HfCp2Cl2 adsorbed on bare Ru(0001), coverage 0.99 per nm², intact by vdW-DF2 (remark: at best metastable, as a reacted form is lower in r2SCAN+rVV10) → shortest Cl_ads–Ru_surf bond distance 2.57 angstrom
Si(nPr)Cl3 adsorbed on bare RuO2(110), coverage 0.85 per nm², intact by r²SCAN+rVV10 (remark: the slab's magnetism is unchecked; the slab's magnetism is probably much exaggerated; at best metastable, as a reacted form is lower in r2SCAN+rVV10) → shortest Cl_ads–Ru_surf bond distance 2.59 angstrom, largest adsorption-induced change in Si-Cl bond length 0.052 angstrom, largest adsorption-induced change in C-H bond length 0.014 angstrom, largest C-C bond length change upon adsorption 0.011 angstrom